Computed values

FeOF (iron(III) oxyfluoride) (Pmn21, no. 31), -1.2% biaxial strain in the (001) plane by r²SCAN -> first-shell O bond distance (max.) 1.902 Å, strain perpendicular to the (001) plane 1.538 %
BaHfO6SrZr (P2/m, no. 10), at 8 GPa by r²SCAN -> first-shell O bond distance (max.) 2.079 Å, volumetric change -4.463 %
Sn2GeSiO8 (P2/m), +3% biaxial strain in the (001) plane by GGA-PBEsol -> first-shell O bond distance (max.) 2.290 Å, strain perpendicular to the (001) plane -3.362 %
CuMnO2 (P-1, no. 2), at 2.5 GPa by GGA-PBEsol -> first-shell O bond distance (max.) 1.923 Å, volumetric change -2.259 %
LaNaO6Zr2 (Pmma, no. 51), +2.4% biaxial strain in the (010) plane by r²SCAN -> first-shell O bond distance (max.) 2.408 Å, strain perpendicular to the (010) plane -1.446 %
O3S3W2 (Cmm2, no. 35), at 1 GPa by rev-vdW-DF2 -> first-shell O bond distance (max.) 1.890 Å, volumetric change -9.928 %
andalusite (Al2O5Si) by GGA-PBE -> first-shell O bond distance (max.) 1.843 Å
Cu2NiO4 (Imma, no. 74), -1.5% biaxial strain in the (001) plane by GGA-PBE -> first-shell O bond distance (max.) 1.984 Å, strain perpendicular to the (001) plane 2.125 %
AlNbO4 (aluminum orthoniobate) (Cmmm, no. 65), +0.8% biaxial strain in the (010) plane by GGA-PBE -> first-shell O bond distance (max.) 2.000 Å, strain perpendicular to the (010) plane -0.519 %
O9TeW2 (Cmmm, no. 65), at 2.5 GPa by GGA-PBE -> first-shell O bond distance (max.) 1.920 Å, volumetric change -1.469 %
GeN4O2Si2Ti (P1, no. 1), -2.4% uniaxial strain along [010] by GGA-PBEsol -> first-shell O bond distance (max.) 1.791 Å, average strain perpendicular to the loading direction 0.714 %
Mg3O8Zn5 (Imm2, no. 44), -0.75% biaxial strain in the (010) plane by GGA-PBE -> first-shell O bond distance (max.) 2.053 Å, strain perpendicular to the (010) plane 0.741 %
MoO6W (P21/m, no. 11), +1% biaxial strain in the (001) plane by rev-vdW-DF2 -> first-shell O bond distance (max.) 2.077 Å, strain perpendicular to the (001) plane -1.501 %
HfO2 (hafnium(IV) oxide) (Pca21, no. 29), +1.6% biaxial strain in the (010) plane by GGA-PBEsol -> first-shell O bond distance (max.) 2.270 Å, strain perpendicular to the (010) plane -1.118 %
ZrTiO4 (C2/m), +1.5% biaxial strain in the (010) plane by GGA-PBEsol -> first-shell O bond distance (max.) 2.226 Å, strain perpendicular to the (010) plane -1.158 %
GeN2OSi (Cc, no. 9), +0.5% biaxial strain in the (100) plane by GGA-PBE -> first-shell O bond distance (max.) 1.780 Å, strain perpendicular to the (100) plane -0.199 %
O4SiSn (Cmmm, no. 65), -0.5% biaxial strain in the (010) plane by GGA-PBEsol -> first-shell O bond distance (max.) 2.283 Å, strain perpendicular to the (010) plane 0.115 %
HfZr3O8 (Pmm2), -1.2% uniaxial strain along [001] by GGA-PBEsol -> first-shell O bond distance (max.) 2.585 Å, average strain perpendicular to the loading direction 0.139 %
InLuO8Ta2 (P2, no. 3), +3% biaxial strain in the (001) plane by r²SCAN -> first-shell O bond distance (max.) 2.190 Å, strain perpendicular to the (001) plane -2.523 %
SbP4TaO10 (Pc), -1% biaxial strain in the (010) plane by GGA-PBE -> first-shell O bond distance (max.) 2.069 Å, strain perpendicular to the (010) plane 1.137 %
Al3InO6 (Cm, no. 8), +0.5% biaxial strain in the (001) plane by GGA-PBE -> first-shell O bond distance (max.) 2.206 Å, strain perpendicular to the (001) plane -0.264 %
Hf3GeO8 (Cmmm), at 3 GPa by r²SCAN -> first-shell O bond distance (max.) 2.533 Å, volumetric change -1.109 %
Nb3WO8 (P2/m), at 5 GPa by GGA-PBE -> first-shell O bond distance (max.) 2.082 Å, volumetric change -1.925 %
MnVO2S2 (Pm), at 8 GPa by GGA-PBEsol -> first-shell O bond distance (max.) 1.916 Å, volumetric change -7.210 %
SiGe3O8 (Immm), at 3 GPa by GGA-PBEsol -> first-shell O bond distance (max.) 1.911 Å, volumetric change -1.213 %
BaO6SrTa2 (Amm2, no. 38), +0.8% uniaxial strain along [100] by GGA-PBE -> first-shell O bond distance (max.) 2.113 Å, average strain perpendicular to the loading direction -0.251 %
Ruddlesden–Popper Li2Nb2O7Sr (Cmcm, no. 63), -1.5% biaxial strain in the (001) plane by GGA-PBE -> first-shell O bond distance (max.) 2.157 Å, strain perpendicular to the (001) plane 1.011 %
BaSrTi2O6 (BST 50/50) (Pmm2, no. 25), +1% biaxial strain in the (100) plane by GGA-PBEsol -> first-shell O bond distance (max.) 2.030 Å, strain perpendicular to the (100) plane -0.644 %
CuGaO8W2 (P2, no. 3), -1.5% biaxial strain in the (001) plane by GGA-PBE -> first-shell O bond distance (max.) 2.187 Å, strain perpendicular to the (001) plane 1.232 %
HfTiO4 (P21), +1% uniaxial strain along [001] by r²SCAN -> first-shell O bond distance (max.) 2.228 Å, average strain perpendicular to the loading direction -0.195 %
O8Ti3Zr (C2/m, no. 12), at 12 GPa by DFT-LDA -> first-shell O bond distance (max.) 2.044 Å, volumetric change -5.142 %
Cd2MgO6Zn3 (Cm, no. 8), at 10 GPa by r²SCAN -> first-shell O bond distance (max.) 2.172 Å, volumetric change -6.521 %